In2B2P3Sb (R3m) by DFT-r2SCAN → density 4.794 g/cm3, mean NN distance 2.187 Å, a-axis length 3.818 Å, cell length c 38.36 Å, mean first-shell distance ⟨R⟩ for the In site 2.467 Å
La2AuZnAg2 (Cm) by DFT-r2SCAN → density 8.701 g/cm3, mean NN distance 2.854 Å, a-axis length 9.416 Å, b-axis lattice constant 7.498 Å, cell length c 9.426 Å, conventional unit cell angle β 119.9 degrees
Hf2Ga2O7 (C2/m) by DFT-HSE06 → density 7.340 g/cm3, mean NN distance 1.866 Å, a-axis length 7.530 Å, b-axis lattice constant 7.208 Å, cell length c 5.249 Å, conventional unit cell angle β 104.9 degrees
Ti2CO (P-3m1) by DFT-r2SCAN → density 5.144 g/cm3, mean NN distance 2.104 Å, a-axis length 3.064 Å, cell length c 14.74 Å, average of the 6 shortest interatomic distances from the O site 2.173 Å
CsMg4P3 (P4/mmm) by DFT-r2SCAN → density 2.655 g/cm3, mean NN distance 2.718 Å, a-axis length 4.372 Å, cell length c 10.57 Å, mean first-shell distance ⟨R⟩ for the P site 2.621 Å
Cu2ScLaO2Te2 (P4mm) by DFT-PBEsol → density 6.876 g/cm3, mean NN distance 2.405 Å, a-axis length 3.945 Å, cell length c 9.280 Å, average of the 4 shortest interatomic distances from the Sc site 2.138 Å
Be3CdSe2Te2 (Fmm2) by DFT-r2SCAN → density 5.099 g/cm3, mean NN distance 2.371 Å, a-axis length 8.013 Å, b-axis lattice constant 8.050 Å, cell length c 11.16 Å, mean bond length at the Be site for 4-fold coordination 2.378 Å
CuAsS2 (Pnma) by DFT-r2SCAN → density 4.310 g/cm3, mean NN distance 2.234 Å, a-axis length 5.931 Å, b-axis lattice constant 3.607 Å, cell length c 14.59 Å, average of the 3 shortest interatomic distances from the As site 2.354 Å